Simulation summary

Crystal, Space group, Case, Functional, Defect formation energy [eV]
ZrAu2, I4/mmm, "neutral Zr vacancy, Zr-rich", r²SCAN, 1.94
ZrTi2C3, P-3m1, "neutral C vacancy, C-rich", r²SCAN, 0.62
orthorhombic PdBaS₂, "Cmcm, no. 63", "neutral sulfur vacancy (V_{S}), in the sulfur-rich limit", r2SCANh, 2.24
trigonal CoFeSi, "P3̄m1, no. 164", "neutral iron vacancy (V_{Fe}), in the iron-rich limit", r²SCAN, 1.03
orthorhombic perovskite GaHoO₃, -, "neutral oxygen vacancy (V_{O}), in the oxygen-rich limit", r²SCAN, 5.94
KCuTe, P4/nmm, "neutral Cu vacancy, Cu-rich", r2SCAN+rVV10, -0.44
orthorhombic Ti₂HfO, "Cmmm, no. 65", "neutral oxygen vacancy (V_{O}), in the oxygen-rich limit", r²SCAN, 6.19
triclinic AuAsI, "P1̄, no. 2", "neutral iodine vacancy (V_{I}), in the iodine-rich limit", r2SCAN+rVV10, 1.94
Ag4Sn3Se8, P4132, "neutral Ag vacancy, Ag-rich", r2SCAN+rVV10, 0.15
rhombohedral Mg₃TeO₆, "R3̄, no. 148", "neutral oxygen vacancy (V_{O}), in the oxygen-rich limit", r²SCAN, 3.82
1T-ZrTe2, P-3m1, "neutral Zr vacancy, Zr-rich", r²SCAN, 4.93
wurtzite-stannite MgCu₂SiS₄, -, "neutral copper vacancy (V_{Cu}), in the copper-rich limit", r²SCAN, 0.64
tetragonal ZnBeSi₂P₄, "I4̄, no. 82", "neutral zinc vacancy (V_{Zn}), in the zinc-rich limit", r²SCAN, 3.72
orthorhombic Ta₂HfC₃, "Immm, no. 71", "neutral carbon vacancy (V_{C}), in the carbon-rich limit", r²SCAN, 0.68
tetragonal AlZn₂AgTe₄, "I4̄2m, no. 121", "neutral silver vacancy (V_{Ag}), in the silver-rich limit", r2SCAN+rVV10, 0.70
Li3Pt, Fm-3m, "neutral Pt vacancy, Pt-rich", r²SCAN, 1.54
chalcopyrite AlCuS₂, -, "neutral copper vacancy (V_{Cu}), in the copper-rich limit", r²SCAN, 0.74
monoclinic Hf₄SrN₆, "C2/m, no. 12", "neutral nitrogen vacancy (V_{N}), in the nitrogen-rich limit", r²SCAN, 1.13
trigonal CuLuS₂, "P3m1, no. 156", "neutral copper vacancy (V_{Cu}), in the copper-rich limit", r²SCAN, 0.40
CuHg2BSe4, I-4, "neutral Cu vacancy, Cu-rich", r²SCAN, 0.38
monoclinic ScNaGe₂O₆, "C2/c, no. 15", "neutral oxygen vacancy (V_{O}), in the oxygen-rich limit", r²SCAN, 3.80
monoclinic Ti₂NpO₆, "C2/m, no. 12", "neutral oxygen vacancy (V_{O}), in the oxygen-rich limit", r²SCAN, 5.33
tetragonal AuSrSi₃, "I4mm, no. 107", "neutral strontium vacancy (V_{Sr}), in the strontium-rich limit", r²SCAN, 3.19
monoclinic Fe₄La₂SrBa₅O₁₅, "Cc, no. 9", "neutral oxygen vacancy (V_{O}), in the oxygen-rich limit", r2SCAN+U, 4.30
LiSc2GaO, P4/mmm, "neutral O vacancy, O-rich", r²SCAN, 7.02
Li2GeN2, I-42d, "neutral N vacancy, N-rich", r²SCAN, 3.23
monoclinic Sn₃HfO₈, "P2, no. 3", "neutral oxygen vacancy (V_{O}), in the oxygen-rich limit", r²SCAN, 4.43
orthorhombic In₄Te₃, "Pnnm, no. 58", "neutral tellurium vacancy (V_{Te}), in the tellurium-rich limit", r2SCAN+rVV10, 1.98
hexagonal Ga₂Rh₃La, "P6/mmm, no. 191", "neutral rhodium vacancy (V_{Rh}), in the rhodium-rich limit", r²SCAN, 1.78
cubic Pd₃NaS₄, "Pm3̄n, no. 223", "neutral sulfur vacancy (V_{S}), in the sulfur-rich limit", r²SCAN, 1.28
SmScO3, Pnma, "neutral O vacancy, O-rich", r²SCAN, 6.95
tetragonal Mo₃Sr₄O₁₀, "I4/mmm, no. 139", "neutral oxygen vacancy (V_{O}), in the oxygen-rich limit", r²SCAN, 5.57